Simulation summary

Ti3WNi2Al6 (P2/m, #10) by PBE -> formation energy -0.39 eV per atom
PbGe2Se3 (P-3m1, #164) by PET-MAD-S 1.6 (machine-learned potential) -> formation energy -0.30 eV per atom
Ti2PdPt (Pmm2, #25) by LDA (remark: doubtful: it includes the strain energy of another functional's geometry) -> formation energy -0.77 eV per atom
Pb3HgS2Se2 (Cm, #8) by PET-OMat-S (machine-learned potential) -> formation energy -0.37 eV per atom
CuAg7O4 (R-3m, #166) by PBEsol -> formation energy -0.12 eV per atom
TaWReP3 (Cm, #8) by r2SCAN -> formation energy -0.53 eV per atom
AuTlCl4 (C2/m, #12) by LDA (remark: doubtful: it includes the strain energy of another functional's geometry) -> formation energy -0.71 eV per atom
NaInW2O8 (P2/c), P2/c order with 0% unlike pairs by LDA -> formation energy -2.39 eV per atom
Sr2ZrTiO6 (P4/mmm, #123) by PBE -> formation energy -3.18 eV per atom
NbW3C2N2 (Pmm2) by PET-MAD-S 1.6 (machine-learned potential) -> formation energy -0.47 eV per atom
BaSrHf2O6 (P4/mmm, #123) by PBEsol -> formation energy -3.46 eV per atom
La2LuScO6 (Cm, #8) by SevenNet-l3i5 (machine-learned potential) -> formation energy -3.48 eV per atom
Li2FeP2Se6 (P312, #149) by PET-OMat-S (machine-learned potential) -> formation energy -0.44 eV per atom
TiC (titanium(IV) carbide) (R3m, #160) by PBEsol -> formation energy 0.03 eV per atom; vs experimental value: TiC (Fm-3m): formation enthalpy -184.5 kJ/mol (298 K)
Gd3Ni2CuPb12 (P-62m) by PBE+U -> formation energy -0.04 eV per atom
Pb6SiO8 (P6_3mc, #186) by SevenNet-l3i5 (machine-learned potential) -> formation energy -1.47 eV per atom
Ba3SrZr2Pb2O12 (I4mm) by PBEsol -> formation energy -2.55 eV per atom
BaPbSn2O6 (P4/mmm, #123) by PBEsol -> formation energy -1.87 eV per atom
FeNiB2 (I-4m2, #119) by r2SCAN (remark: doubtful: it includes the strain energy of another functional's geometry) -> formation energy -0.24 eV per atom
Ta6WC7 (C2/m, #12) by SCAN (remark: doubtful: it includes the strain energy of another functional's geometry) -> formation energy -0.49 eV per atom
InGe2N (P6_3/mmc, #194) by MACE-MPA-0 (machine-learned potential) -> formation energy 0.37 eV per atom
Sn3GeSe4 (I4/mmm, #139) by PBEsol -> formation energy -0.37 eV per atom
Na6CO (P-6m2, #187) by PBE -> formation energy 0.16 eV per atom
GaB3N3Sb (Pmm2, #25) by PET-MAD-S 1.6 (machine-learned potential) (remark: doubtful: it includes the strain energy of another functional's geometry) -> formation energy 0.16 eV per atom